Computed values

| formula | space group | case | functional | remark | highest-frequency Γ mode without LO–TO splitting [cm^-1] |
|---|---|---|---|---|---|
| tetragonal HfSiZr | P4/nmm | at the lattice parameters of HfTiSi | r²SCAN | without LO-TO splitting | 405 |
| tetragonal germanium diselenide (GeSe2) | I4/mcm | - | GGA-PBEsol | doubtful: differences from other cells or methods may come from unequal k-meshes, smearings or other settings; without LO-TO splitting | 247 |